gaseous As(O)H2⁺, singlet, cation of: dihydridooxoarsenic by ωB97X-D3(BJ) => ZPVE 0.493 eV
gaseous WO2F2, name: difluorodioxotungsten by ωB97X-D3(BJ) => ZPVE 0.303 eV, harmonic frequency of the softest vibrational mode 187 cm⁻¹, highest harmonic vibrational frequency 1100 cm⁻¹
gaseous SnCl2(NMe3)⁺, doublet, cation of: dichloro(trimethylamine)tin by ωB97X-D3(BJ) => ZPVE 3.450 eV
gaseous Mo(tBu)Cl5, name: (tert-butyl)pentachloromolybdenum by ωB97X-D3(BJ) (remark: the neutral has a lower form) => ZPVE 3.540 eV